Simulation summary

transition-state theory on HSE06-D3(BJ)//r2SCAN+rVV10 gives trimethylindium adsorbed on a full inhibitor layer of (dimethylamino)trimethylsilane (bound by SiMe3(NMe2) + H* → SiC3H9* + C2H7N; 2.5 per nm²), less one molecule per cell, on OH-terminated amorphous HfO₂ (6.7 OH nm⁻²) (1.19 nm² cell) (remark: not checked against measurements; one patch of a glass that a learned potential made; with estimated vibrations) an Arrhenius parameter Ea of molecular desorption at 250 °C of 1.34 eV, a log10 k_des (k_des in s⁻¹) for desorption of the intact molecule at 150 °C of 3.9, a log10 k_des (k_des in s⁻¹) for desorption of the intact molecule at 250 °C of 7.0 and a log10 k_des (k_des in s⁻¹) for desorption of the intact molecule at 350 °C of 9.1.
r2SCAN+rVV10 gives Mo(CO)6 adsorbed on a full inhibitor layer of aniline (bound by aniline → C6H6N* + ½ H2; 4.5 per nm²) on bare TiN(100) (1.78 nm² cell) (remark: not checked against measurements) a non-dissociative adsorption energy (negative if bound) of -0.32 eV.
transition-state theory on optB88-vdW//r2SCAN+rVV10 gives tetrakis(dimethylamido)hafnium adsorbed on a full inhibitor layer of (dimethylamino)dimethyl(octyl)silane (bound by SiMe2(nOct)(NMe2) + H* → SiC10H23* + C2H7N; 2.8 per nm²), less one molecule per cell, on OH-terminated amorphous SiO₂ (4.1 OH nm⁻²) (1.45 nm² cell) (remark: not checked against measurements; a better pose may have been missed; one patch of a glass that a learned potential made; the reference layer relaxed to a lower form; the slab has a lower form; with estimated vibrations) an Arrhenius parameter Ea of molecular desorption at 250 °C of 1.05 eV, a log10 k_des (k_des in s⁻¹) for desorption of the intact molecule at 150 °C of 6.6, a log10 k_des (k_des in s⁻¹) for desorption of the intact molecule at 250 °C of 9.0 and a log10 k_des (k_des in s⁻¹) for desorption of the intact molecule at 350 °C of 10.6.
optB88-vdW//r2SCAN+rVV10 predicts that the reaction MoCl5 → MoCl4* + Cl* at a full inhibitor layer of octylphosphonic acid (bound by OctPO3H2 → PC8H18O3* + ½ H2; 5.4 per nm²) on clean tungsten (110) surface (1.48 nm² cell) (remark: not checked against measurements; an inhibitor lifts off the surface, over an unknown barrier; from a constrained structure, not a true saddle; includes a rearrangement of the surface; the adsorbed precursor is ionized, so this holds only at about one per cell; the inhibitors move aside, over an unknown barrier; the top may be a constrained point on the way into the layer) has a surface reaction barrier starting from the adsorbed state of 2.42 eV.